{"formula": "tetragonal Ag₂MnAlS₄", "sg": "I4̄, No. 82", "case": "neutral vacancy on the silver sublattice (V(Ag)) (site 1 of 2), 32-atom supercell", "xc": "DFT (LDA)", "spin polarization near the Fermi level [%]": 92.29, "total spin moment per cell [μB]": 15, "maximum atom-resolved spin moment [μB]": 4.164}
{"formula": "Sr2RuNbO6", "sg": "Fm-3m", "case": "Pd substituting for Ru, 1 in 4", "xc": "DFT-r2SCAN", "remark": "doubtful: a missing or small moment may come from starting with too little spin, or none", "spin polarization near the Fermi level [%]": -65.37, "total spin moment per cell [μB]": 2.943, "maximum atom-resolved spin moment [μB]": 0.799}
{"formula": "cubic Ba₂TmNbO₆", "sg": "Fm3̄m, No. 225", "case": "cesium substituting for barium (Cs(Ba)), site fraction 1/8", "xc": "DFT-r2SCAN", "spin polarization near the Fermi level [%]": -99.86, "total spin moment per cell [μB]": 9, "maximum atom-resolved spin moment [μB]": 2.102}
{"formula": "tetragonal Co₃Al₂Si(110)", "sg": "P4/mmm, No. 123", "case": "3.9 Å slab", "xc": "HISS", "remark": "doubtful", "spin polarization near the Fermi level [%]": 45.24}